Calculated properties

- monoclinic AsP5 [#8]: HSE06+D3(BJ) computed band gap 0.7 eV
- In5GaSe3S3 [P3m1], +1.5% biaxial strain in the (0001) plane: HSE06+D3(BJ) computed band gap 1.1 eV